formula & symmetry & system & method & remark & result \\
\hline
hydroxylated (101) face of α-cristobalite SiO$_2$ with 4.9 OH nm⁻² present as single silanols & - & gain peak (mostly the symmetric C-H stretch of CH3 bonded to O) in the infrared difference spectrum (after less before, reacting groups only, field normal to the surface, 20 cm-1 line width) of the step O-H* + SiPh(OMe)3 → O-SiPh(OMe)2* + MeOH, cell area 1.6 nm² & r2SCAN+rVV10 & not checked against measurements; the product may have lower forms & IR band strength gained per cell, quoted for a single line with the same peak height 26 km/mol \\
gas-phase reaction Ta(NEt)Et3 → Ta(NEt)HEt2 + C2H4 & - & - & transition-state theory on r2SCAN-D4//ωB97M-V & not checked against measurements; the saddle lies below the separated products & log10 of the high-pressure-limit rate constant in s⁻¹ at 200 °C -1.5; log10 of the high-pressure-limit rate constant in s⁻¹ at 300 °C 0.9; log10 of the high-pressure-limit rate constant in s⁻¹ at 400 °C 2.6 \\
the aqueous cleavage of the In-O bond of InF2(H2O)-OIn(OH)2(H2O) (a cluster model of In2O3) by HF with H3O⁺ & - & 3 further explicit waters, etchant at 1 mol/L, its parts already together, a path on which the metal first binds the new group & r2SCAN-D4/SMD//B3LYP-D4 & this method missed its lab check; the change with temperature is unreliable; rough, as its top isn't a saddle; the metal has fewer neighbors than in many solids, so may react far more easily than its film; the metal may hold too few waters; ωB97M-V's barriers on metals are below measured ones; forms with a further bridge, which can be much lower, were left out & log10(k$_{Eyring}$/s⁻¹) per bond at 80 °C with 1 mol/L pre-associated etchant 3.5 \\
Si$_2$N$_2$O (disilicon dinitride oxide) & Cmc2$_1$ & nitrogen on the oxygen site, charge 0, spin 1/2, about Cs symmetry, nucleus: Si with 1 O at 1.62 Å and 3 N at 1.72 to 1.73 Å, 3.14 Å from the atom with the most spin, mean of 2 alike & HSE06 hybrid DFT & the isotropic part lacks core polarization & Si-29 contact hyperfine constant 1.15 MHz; ²⁹Si anisotropic hyperfine parameter b (with A∥ = a + 2b) -0.42 MHz \\
an O vacancy with added 2 F near the interface of amorphous SiO2 on amorphous InGaZnO4 (model 2) & - & 6.6 Å into the amorphous InGaZnO4 from interface 1 & r2SCAN meta-GGA & one site in one model; a nearby site is lower; a lower state of another sort isn't counted; a lower structure may be missing; not checked against measurements & binding energy (positive if bound) relative to 2 separate atoms of interstitial F 7.0 Å into the amorphous InGaZnO$_4$, Fermi level at the VBM of amorphous InGaZnO$_4$ 2.55 eV; F binding energy, positive when bound, referenced to 2 separate F_i 7.0 Å into a-InGaZnO$_4$, E$_F$ at mid-gap of a-InGaZnO$_4$ 3.63 eV \\
the reaction cyclo[C(C)CCC(CC)CHCH]* → cyclo[C(C)CCC(C)CHCH]* + C* on Ru(10-15) & - & - & harmonic transition-state theory on optB88-vdW//rev-vdW-DF2 & the same calculation in rev-vdW-DF2 missed its lab check on barriers & log10 of the rate constant of the forward reaction in s⁻¹ at 200 °C -4.7; log10 of the rate constant of the forward reaction in s⁻¹ at 300 °C -1.6; log10 of the rate constant of the forward reaction in s⁻¹ at 400 °C 0.6; 300 °C reverse rate constant per site at unit coverages, log10(k/s⁻¹) 0.4 \\
amorphous InGaZnO4 (cooled at 270 K/ps) & - & Ga atom (bonded to 5 O; 2.93 Å from the defect) at interstitial H (charge -1; as H on metal; nearest metals Zn at 1.6 Å, In at 2.1 Å, Ga at 2.3 Å, Ga at 2.9 Å and Ga at 3.0 Å) & HSE06 on r2SCAN geometries & such values missed their lab check; a learned potential made the glass; usually not the lowest form at this charge & ⁷¹Ga quadrupole coupling constant (C_Q) 19.3 MHz \\
Re at the Σ19 (116)[1$\bar{1}$0] STGB in bcc Mo & - & on a Mo site at a distance of 3.1 Å from the grain boundary plane, 1 solute atom per 0.61 nm² of boundary & r2SCAN meta-GGA & this method missed its lab check & dopant or impurity segregation energy, bulk Mo substitutional site as zero (negative if trapped) -0.17 eV \\